{"compound": "zinc-blende GaP", "space_group": "F-43m", "system": "N on P's site next to Si on Ga's site, charge 0, C3v symmetry", "method": "HSE06 at r2SCAN's lattice", "length of the N–Si bond at the defect center in a supercell of 64 lattice sites with single-k-point sampling [Å]": 1.834}